DFT results

* Bi2O2IBr (Pmn21): r2SCAN average distance from I to its 3 nearest neighbors 3.291 Å